Calculated properties

DFT (r2SCAN) run on LaNiN3 [C2/m] finished: elastic stiffness C44 = 13.9 GPa, elastic stiffness C55 = 15.6 GPa, elastic stiffness C66 = 13.5 GPa, elastic stiffness C15 = -4.1 GPa, elastic stiffness C25 = -4.2 GPa, elastic stiffness C35 = -12.4 GPa
r2SCAN+rVV10 run on C₁₂H₈N₄Nd₂O₁₄ [#15] finished: elastic stiffness C44 = 22.2 GPa, elastic stiffness C55 = 9.6 GPa, elastic stiffness C66 = 8.3 GPa, elastic stiffness C15 = 9.8 GPa, elastic stiffness C25 = 0.0 GPa, elastic stiffness C35 = -1.8 GPa